{"compound": "monoclinic Ga2O3", "system": "molybdenum substitutional on gallium (Mo_Ga), +1 charge state, total spin 1, Ga site with 6 bonds to O averaging 2.00 Å, approximate point group C1", "method": "DD-PBE0 on HSE06 geometries", "integrated spin density summed over all Ga sites [electrons]": 0.05, "integrated spin density summed over all Mo sites [electrons]": 1.63, "integrated spin density summed over all O sites [electrons]": 0.32}
{"compound": "GaN", "system": "indium substitutional on gallium neighboring a manganese substitutional on gallium (In_Ga–Mn_Ga), q = +1, S = 3/2, approximately C1 symmetry", "method": "DFT-HSE06", "integrated spin density summed over all Ga sites [electrons]": 0.10, "integrated spin density summed over all In sites [electrons]": 0.01, "integrated spin density summed over all Mn sites [electrons]": 3.09, "integrated spin density summed over all N sites [electrons]": -0.20}
{"compound": "GaP", "system": "nitrogen substitutional on phosphorus neighboring a sulfur substitutional on phosphorus (N_P–S_P), net charge 0, electron spin 1/2, roughly Cs local symmetry", "method": "DFT-HSE06", "remark": "this charge is never the stable one", "integrated spin density summed over all Ga sites [electrons]": 0.55, "integrated spin density summed over all N sites [electrons]": 0.10, "integrated spin density summed over all P sites [electrons]": 0.30, "integrated spin density summed over all S sites [electrons]": 0.06}
{"compound": "InGaZnO4", "space_group": "P2/m", "system": "Re on Ga's site, Ga and Zn ordered in rows, charge +2, spin 1, about Cs symmetry", "method": "PBEsol on HSE06 geometries", "integrated spin density summed over all Ga sites [electrons]": 0.02, "integrated spin density summed over all In sites [electrons]": 0.03, "integrated spin density summed over all O sites [electrons]": 0.63, "integrated spin density summed over all Re sites [electrons]": 1.30, "integrated spin density summed over all Zn sites [electrons]": 0.02}